r²SCAN run on CdNi4La (space group F-43m) finished: ΔE_f = -0.22 eV per atom